Calculated properties

[DFT-PBE] SrPtSb (P-6m2, hexagonal): frequency of the lowest Γ-point optical mode (negative values denote imaginary frequencies) = 71.29 cm⁻¹
[rev-vdW-DF2] HfSSe (P3m1, trigonal), under uniaxial strain of -1.5% in the [1-100] direction: energy difference ΔE with respect to the unstrained lattice = 2.161 meV per atom, longitudinal stress in uniaxial tension (+) or compression (−) = -2.006 GPa
[DFT (LDA)] ScCl3 (R-3), +4.5% biaxial strain in the (0001) plane: harmonic average of the effective mass of holes over crystal directions = 0.980 mₑ, energy difference ΔE with respect to the unstrained lattice = 13.70 meV per atom, avg. in-plane stress (+ = tension) = 2.421 GPa
[PET-MAD-S 1.6+D3(BJ) (machine-learned potential)] BaSrTi2O6 (P4mm), +0.8% biaxial strain in the (001) plane: atomic volume = 12.4 A^3/atom